Computed values

With DFT-HSE06, we obtain for B1 ScN (001) (11.3 Å thick film) an electron affinity of 3.10 eV.